formula; system; theory; remark; minimum adsorbate–surface O–Si distance [Å]
atomic O adsorbed on Si-terminated tetragonal WSi2(112) precovered with 16.9 Si per nm²; 1.24 nm² cell; rev-vdW-DF2; "the surface itself rearranges; the layer rearranges into a lower form than its reference; the layer has a lower arrangement that the search missed"; 1.69